First-principles data

According to DFT (r2SCAN), La2MgPt6B [R-3m] has a quadrupole coupling size (Mg) of 18.6 MHz, a highest NQR line (Mg) of 5.58 MHz, a field gradient Vzz (B) of -0.25 ×10²¹ V/m², a field gradient's asymmetry (B) of 0.00, a quadrupole coupling size (B) of 0.249 MHz and a highest NQR line (B) of 0.125 MHz.
At the DFT (r2SCAN) level, Na2Ba6Ru2V2O17 [P6_3/mmc] shows a quadrupole coupling size (Ru) of 15.5 MHz, a highest NQR line (Ru) of 4.65 MHz, a field gradient Vzz (V) of -1.79 ×10²¹ V/m², a field gradient's asymmetry (V) of 0.00, a quadrupole coupling size (V) of 2.25 MHz and a highest NQR line (V) of 0.482 MHz.
At the r2SCAN+U level, MgZnNiMnTi4O12 [P1] shows a quadrupole coupling size (Zn) of 6.20 MHz, a highest NQR line (Zn) of 1.78 MHz, a field gradient Vzz (Ni) of 0.41 ×10²¹ V/m², a field gradient's asymmetry (Ni) of 0.10, a quadrupole coupling size (Ni) of 1.59 MHz and a highest NQR line (Ni) of 0.795 MHz.
According to DFT (r2SCAN), ZrCuSi [Pnma] has a quadrupole coupling size (Cu) of 8.55 MHz, a highest NQR line (Cu) of 4.49 MHz, a field gradient Vzz (Si) of 2.95 ×10²¹ V/m² and a field gradient's asymmetry (Si) of 0.16.
According to DFT (r2SCAN), Ti3Ni3GeSi2 [P-62m] has a quadrupole coupling size (Ni) of 4.24 MHz, a highest NQR line (Ni) of 2.35 MHz, a field gradient Vzz (Ge) of -4.35 ×10²¹ V/m², a field gradient's asymmetry (Ge) of 0.00, a quadrupole coupling size (Ge) of 20.6 MHz and a highest NQR line (Ge) of 3.44 MHz.
At the DFT (r2SCAN) level, Zr2CoZn3 [R-3m] shows a quadrupole coupling size (Co) of 31.9 MHz, a highest NQR line (Co) of 6.84 MHz, a field gradient Vzz (Zn) of 3.54 ×10²¹ V/m², a field gradient's asymmetry (Zn) of 0.72, a quadrupole coupling size (Zn) of 10.4 MHz and a highest NQR line (Zn) of 2.90 MHz.
At the DFT (r2SCAN) level, Ba4Bi3InO12 [Im-3m] shows a quadrupole coupling size (Bi) of 121 MHz, a highest NQR line (Bi) of 20.1 MHz and a field gradient Vzz (In) of 0.00 ×10²¹ V/m².
According to DFT (r2SCAN), CaZnGa2 [Cmcm] has a quadrupole coupling size (Zn) of 2.27 MHz, a highest NQR line (Zn) of 0.666 MHz, a field gradient Vzz (Ga) of 2.40 ×10²¹ V/m², a field gradient's asymmetry (Ga) of 0.93, a quadrupole coupling size (Ga) of 9.91 MHz and a highest NQR line (Ga) of 5.62 MHz.
According to DFT (r2SCAN), BaAl4Sb2O12 [I4/m] has a quadrupole coupling size (Al) of 2.70 MHz, a highest NQR line (Al) of 0.801 MHz, a field gradient Vzz (Sb) of 4.42 ×10²¹ V/m², a field gradient's asymmetry (Sb) of 0.62, a quadrupole coupling size (Sb) of 58.0 MHz and a highest NQR line (Sb) of 16.3 MHz.
According to DFT (r2SCAN), Sc3AlO [Cmcm] has a quadrupole coupling size (O) of 0.545 MHz and a highest NQR line (O) of 0.157 MHz.
According to DFT (r2SCAN), ReAlGe [I4mm] has a quadrupole coupling size (Al) of 6.35 MHz, a highest NQR line (Al) of 1.90 MHz, a field gradient Vzz (Ge) of -1.66 ×10²¹ V/m², a field gradient's asymmetry (Ge) of 0.00, a quadrupole coupling size (Ge) of 7.88 MHz and a highest NQR line (Ge) of 1.31 MHz.
According to DFT (r2SCAN), NaLiThS3 [P2_1/m] has a quadrupole coupling size (Li) of 0.070 MHz, a highest NQR line (Li) of 0.035 MHz, a field gradient Vzz (Th) of 13.2 ×10²¹ V/m², a field gradient's asymmetry (Th) of 0.60, a quadrupole coupling size (Th) of 990 MHz and a highest NQR line (Th) of 280 MHz.